| Compound | Symmetry | Case | Method | Remark | Result |
|---|---|---|---|---|---|
| monoclinic HfO2 | No. 14 | H_i-N_i, in its lowest form at each charge | DFT-HSE06 | not checked against measurements | lowest principal value of the elastic dipole (positive if it expands the crystal) (charge 0) 0.3 eV; middle principal value of the elastic dipole (positive if it expands the crystal) (charge 0) 4.6 eV; highest principal value of the elastic dipole (positive if it expands the crystal) (charge 0) 11.1 eV |
| 4H-SiC | P63mc | Ir on Si's site, in its lowest form at each charge | DD-r2SCAN | not checked against measurements | lowest principal value of the elastic dipole (positive if it expands the crystal) (charge -1, Fermi level at the valence band top) 4.8 eV; middle principal value of the elastic dipole (positive if it expands the crystal) (charge -1, Fermi level at the valence band top) 10.5 eV; highest principal value of the elastic dipole (positive if it expands the crystal) (charge -1, Fermi level at the valence band top) 15.7 eV |